Computed values

r2SCAN ΔSCF on r2SCAN+rVV10 geometries run on bare anatase TiO2(101), Ti atom (bonded to 4 Cl, and to 2 O of the surface) of intact adsorbed TiCl4, coverage 0.86 per nm² (remark: its lab check passed, but had no case like this; its calibration, in a metal, may not carry over; less sure for a transition metal in a compound) finished: E_B(Ti 2p3/2) (adsorbate-free surface E_vac = 0, calibrated to one experimental line) = 463.38 eV
PBEsol ΔSCF on r2SCAN+rVV10 geometries run on monoclinic ZrO₂(001) hydroxylated to 7.5 bridged OH groups/nm², surface Zr atom (bonded to 6 O, and to Cl of the adsorbate; 1.1 Å below the adsorbate-free surface's top heavy atom) beside reacted SiMe3Cl (split into C3H9Si (on O) and Cl (on Zr)), coverage 0.93 per nm² (remark: its lab check passed, but had no case like this; other products may be lower; less sure for a transition metal in a compound) finished: zirconium 3d5/2 core-electron binding energy shift (ΔCEBE) from the same level in the substrate = -0.11 eV
r2SCAN molecular dynamics run on fluorinated α-Al₂O₃ (0001) surface bearing 15.3 bridging F atoms/nm², recoil ejection of F from the surface, kick 25° from the outward normal at a random open azimuth to the F atom, which has 2 F-Al bonds to the surface and is outermost, 1.37 nm² cell at 0 K, one trajectory after a recoil of 9.549 eV finished: potential energy change at 6.6 fs = 1.80 eV, potential energy change at 13.12 fs = 3.88 eV, potential energy change at 20.9 fs = 5.43 eV, potential energy change at 30.24 fs = 6.59 eV, potential energy change at 41.29 fs = 7.28 eV, potential energy change at 53.9 fs = 7.65 eV
r2SCAN+rVV10 run on polar orthorhombic (Pca21) Hf₀.₅Zr₀.₅O₂ with Ce on 12.5% of the cation sites, (111) film at +2% biaxial strain, one quasi-random Hf14Zr14Ce4O64 cell, uniform polarization reversal with oxygen crossing the cation planes, through Pbcm finished: mean anion–cation relative displacement = 0.805 Å, effective anion charge averaged over the switching path = -2.04 e
HSE06//r2SCAN+rVV10 run on initially bare GaN(101̄0), after replacing 2.0 N per nm² by 3 F each, 0.99 nm² cell finished: vacuum-level shift ΔE_vac from the unmodified surface, with the slab-interior potential as reference = 2.60 eV
r2SCAN+rVV10//rev-vdW-DF2 run on reaction Zr(CH3O)(MeCp)2(CH3)* → Zr(CH3O)(MeCp)2* + CH3* on Al-terminated D023-ZrAl3(110) (remark: this method puts whole depositions too far uphill) finished: reaction energy at infinite separation of the adsorbed species = -0.66 eV
GGA-PBEsol run on clean p(2×2)-reconstructed Si(100) surface with asymmetric dimers, band of the Hf-N stretch of N bonded to two C and Hf (mixed with the rock of CH3 bonded to N; symmetric N-C stretch of CH3 bonded to N; the higher in wavenumber of 2 such; one mode per cell) at the reacting site after the step HfCp(NMe2)3 → Hf(C5H5)(NMe2)2* + NMe2*, 1.2 nm² cell (remark: the product may have lower forms) finished: harmonic frequency = 523 cm⁻¹
LDA run on AbBcBbA BcCaCcB → AbBcBbA CaAbAaC interlayer slide in parallel bilayer MoSi₂N₄, under a vertical pressure of 1 GPa, sites lettered from the bottom, anions in capitals (remark: the same calculation in r2SCAN+rVV10 missed its lab check) finished: width of a shear domain wall in the Frenkel–Kontorova model = 6.57 nm
B3LYP-D4/C-PCM run on first transition state in the aqueous cleavage of the Si-O bond of Si(OH)3-OC2H5 (a cluster model of deposited SiO2) by HF with H3O⁺, 3 further explicit waters, etchant at 1 mol/L, its parts already together, associative path; at this point: Si-F forms and 3 H transfers finished: r(Si–O_leaving) = 1.692 Å, magnitude of the imaginary vibrational frequency = 193 cm⁻¹, silicon–fluorine separation along the forming bond = 2.242 Å, angle between the forming bond and the leaving-group bond = 177 deg
r2SCAN+rVV10 run on (001)-oriented polar orthorhombic ZrO₂ (space group Pca2_1) between short-circuited titanium-terminated TiN(111) electrodes, 8 cation planes thick, rock-salt TiN strained to fit the film, abrupt single-domain model, polarization counted from cubic fluorite, with 1/2 H added for each outermost cation at its top interface, polarized toward the top interface, at the interface that the polarization points toward (remark: not checked against measurements; the film reconstructed here) finished: interface distance d from the film's terminal cations to the electrode's first atomic layer = 2.63 Å, electrode rumpling (first atomic layer) = 0.34 Å, QTAIM charge per unit area on the closer half of the electrode = 7.61 e/nm², mean Bader charge q_Bader of the film's outermost H = -0.78 e, mean Bader charge q_Bader of the film's outermost O = -1.42 e, signed distance from the film's outermost cation plane to its outermost hydrogen atom (outward positive) = 1.71 Å
ωB97M(2) with measured sublimation enthalpies run on reaction NiCp(NO)(g) + 5/2 H2(g) → Ni(s) + 5/2 C2H4(g) + NO(g) (remark: the same calculation in ωB97M-V missed its lab check) finished: enthalpy change of the reaction at 298 K = 1.24 eV
LAK on r2SCAN geometries run on In-Zn-O in the amorphous phase (In:Zn at. ratio 2:1), O atom (bonded to 3 In and 1 Zn at 2.10 to 2.28 Å), defect-free, quenched sample 5 (remark: such values missed their lab check; a learned potential made the glass; the sign means little, as η is near 1) finished: ¹⁷O quadrupole coupling C_Q (eQV_zz/h) = 2.02 MHz
RPBE on r2SCAN+rVV10 geometries run on RuAl(110)/FE-Hf₀.₅Zr₀.₅O₂(001) (Pca2_1)/RuAl(110) junction at zero bias (short circuit), 8 cation planes thick, ordered alloy, CsCl-type RuAl strained to fit the film, abrupt single-domain model, polarization counted from cubic fluorite, with 1/2 O removed for each outermost cation at its top interface, at the top electrode (remark: the same calculation in r2SCAN+rVV10 missed its lab check; includes any change in the interface's bonding) finished: electron barrier change ΔΦ_n upon polarization switching (away from the electrode minus toward it) = -0.22 eV
r2SCAN+rVV10 run on Pt(MeCp)Me3 adsorbed on bare Ru(0001), coverage 0.99 per nm², intact (remark: partly dissociated, with a bond stretched by over 18%; at best metastable, as a reacted form is lower in r2SCAN+rVV10) finished: largest change in Pt-C bond length on adsorption = 1.932 Å, largest change in C–C bond distance upon adsorption = 0.086 Å, largest change in C-H bond length on adsorption = 0.070 Å
LC-ωPBE-D3(BJ)/SMD//B3LYP-D4 run on H₃PO₄-promoted aqueous-phase hydrolysis of the Si-Ge linkage in the SiH(OH)₂-GeH₃ cluster representing SiGe, 3 further explicit waters, etchant at 1 mol/L, associative path (remark: this method missed its lab check; ωB97M-V's barriers for Ge and SiGe are far above those from measured etch rates) finished: Gibbs free energy of activation ΔG‡ at 25 °C for the greatest climb from the reactants or any previously reached minimum = 100.8 kJ/mol, common logarithm of the transition-state theory (TST) rate per bond per second in 1 molar etchant at 25 °C = -4.9
RPBE at r2SCAN's lattice run on zinc-blende CdTe [F4̄3m], F_Te–V_Cd, charge -1, Cs symmetry, local vibrational mode: the 2nd highest of 2 finished: vibrational wavenumber in the harmonic approximation using a cell with 64 sites and a single k point = 197 cm⁻¹